Calculated properties

We ran r2SCAN meta-GGA on Al$_{3}$InN$_{2}$Sb$_{2}$ in #160 and found that its formation energy from the elements is -0.14 eV/atom.
When TiWNbO$_{9}$ in #156 (using the NbWIrO$_{9}$ cell parameters) is calculated with HSE06 hybrid DFT (remark: doubtful), the theoretical energy band gap is 0.22 eV.
When ZnMgSeS in #1 (biaxial ε$_{∥}$ = +2.4%, (001) plane) is calculated with r2SCAN meta-GGA, the lowest optical-branch frequency at the BZ center (negative for an imaginary mode) is 64.65 1/cm, the average ε$_{∞}$ is 5.182 and the directionally averaged long-wavelength refractive index is 2.276.
When AgPt in #187 is calculated with SevenNet-0 (machine-learned potential) (remark: without LO-TO splitting), the highest optical phonon frequency at Γ is 186 1/cm.
We ran r2SCAN meta-GGA on TiRe2Mo in Fm-3m and found that its volumetric mass density is 14.23 g/cm3, its average nearest-neighbour interatomic distance is 2.694 Å, its lattice constant a is 6.223 Å and its average nearest-neighbor distance at the 8-coordinate Re site is 2.694 Å.
When Pd in Fm-3m is calculated with r2SCAN meta-GGA, the electron-phonon coupling constant λ is 0.384 and the average distance an electron travels between collisions at room temperature is 7.744 nm.
We ran SCAN on CdNiCo$_{2}$N in #123 (using the Co$_{2}$NiZnN cell parameters) and found that its net magnetization is 0.61 μB/atom.
When rutile TiO$_{2}$ in #136 is calculated with HSE06 hybrid DFT (remark: without LO-TO splitting), the highest optical phonon frequency at Γ is 829 1/cm. In experiments on it, the highest zone-centre phonon is 826 cm⁻¹ (rutile, single crystal, B2g mode).